DFT results

Task: estimate the DFT-r2SCAN result for Ca₂Pd₂Cd (Immm).
Answer: r2SCAN square-wire resistivity ρ (w = 8 nm, T = 300 K) 15.0 micro-ohm cm

Q: What does evGW0 give for Rb₄MgZnO₄ (I222)?
A: The calculated band-gap energy is 5.06 eV.

Task: estimate the r2SCAN, for the best-conducting or the mean polarisation result for rutile PdO₂.
Answer: lowest plasmon energy (best-conducting or mean polarization) 8.84 eV

Q: What does DFT-r2SCAN give for Sr₃W₂O₉ (C2/c)?
A: The optical dielectric constant is 4.35, the wavenumber of the lowest optical phonon at the Γ point is -38 cm^-1 and the max. Gamma-point phonon frequency (incl. LO/TO splitting) is 897 cm^-1.

Task: estimate the DFT-r2SCAN result for Y₃CuGeO₇ (P6₃).
Answer: mean atomic volume 12.2 Å^3/atom

Task: estimate the DFT-r2SCAN result for Sc₂WO₆ (P2₁2₁2).
Answer: net magnetic moment μ 0.00 μ_B/atom

Task: estimate the DFT-r2SCAN result for ScCoC2 (P4/nmm).
Answer: formation energy per atom -0.35 eV atom⁻¹

Q: What does DFT-PBEsol give for SrIn₆Al (Fm-3m)?
A: The mean atomic volume is 25.4 Å^3/atom.

Task: estimate the r2SCAN+rVV10 result for hexagonal HgO (P3121).
Answer: formation energy per atom -0.45 eV atom⁻¹
When it is measured, the formation enthalpy is -89.54 kJ/mol (red hexagonal).

Task: estimate the DFT-r2SCAN result for Li₂MgF₄ (C2/m).
Answer: total (electronic + ionic) dielectric constant 5.0

Q: What does DFT-HSE06 give for LiBa₂NF₂ (Immm)?
A: The calculated band-gap energy is 1.58 eV.

Task: estimate the r2SCAN+rVV10 result for PbGeTe₂ (R3m).
Answer: mean atomic volume 30.4 Å^3/atom

Q: What does the Bethe-Salpeter equation (on r2SCAN's bands) give for Sb2O3 (P21)?
A: The Bethe-Salpeter binding energy Eb of the first singlet exciton is 0.345 eV, the energy offset ΔE of the lowest optically bright exciton from the lowest singlet state is 0.000 meV, the total oscillator strength per unit volume of the lowest-energy bright exciton is 0.79 per nm³, the lowest bright exciton oscillator strength for optimally polarised light is 2.4 per nm³ and the singlet–triplet energy gap ΔEST is 314.8 meV.

Task: estimate the the Bethe-Salpeter equation (on r2SCAN's bands, from HSE06's gap) result for BaBC₃N₃ (R-3c) (gap: HSE06).
Answer: first bright exciton energy (based on the HSE06 gap) 2.51 eV

Q: What does DFT-r2SCAN give for K₂BeSiO₄ (I-4) (remark: without LO-TO splitting)?
A: The highest phonon wavenumber at q = 0 (without LO–TO splitting) is 949 cm^-1.

Q: What does DFT-r2SCAN give for Sr₃Ga₂N₄ (C2/c)?
A: The mean atomic volume is 15.7 Å^3/atom.

Q: What does r2SCAN+rVV10 give for SbCl3 (P63/m)?
A: The mass density is 3.60 g/cc, the energy above the lowest-energy combination of other phases is 129 meV/atom and the cohesive energy (E_coh) is 2.65 eV atom⁻¹.
In experiments on SbCl3 (Pnma), the cohesive energy is 2.61 eV per atom (heats of formation). In experiments on SbCl3 (orthorhombic, Pnma), the density is 3.14 g/cm³ (298 K).

Task: estimate the r2SCAN+D3 result for Mg(NH2)2 (Ibam).
Answer: mass density 1.34 g/cc and energy above the lowest-energy combination of other phases 41 meV/atom
When Mg(NH2)2 (I41/acd) is measured, the density is 1.39 g/cm³ (298 K).

Task: estimate the DFT-HSE06 result for HgWO4 (I41/amd).
Answer: net magnetic moment μ 0.00 μ_B/atom

Q: What does r2SCAN+rVV10 give for KScTe₂ (P3m1)?
A: The total (electronic + ionic) dielectric constant is 12.4.

Task: estimate the r2SCAN+rVV10 result for Sr₂Ca₄In₃N₃ (Cmcm).
Answer: mass density 4.31 g/cc, energy above the lowest-energy combination of other phases 24 meV/atom, cohesive energy (E_coh) 3.74 eV atom⁻¹ and density of states at the Fermi energy 0.28 per eV per atom

Q: What does DFT-r2SCAN give for BeGeF₆ (R-3)?
A: The volumetric lattice heat capacity CV/V at 298 K from r2SCAN harmonic phonons is 3.25 MJ/(m³·K).

Q: What does r2SCAN+rVV10, for the best-conducting or the mean polarisation give for NaTl₂GaSb₂ (Ibam) (remark: above a zero of ε1 at 0.53 eV that is too damped to count)?
A: The lowest plasmon energy (best-conducting or mean polarization) is 12.01 eV.

Q: What does r2SCAN+rVV10 give for HgSnCl3 (C2/m)?
A: The mean atomic volume is 26.9 Å^3/atom.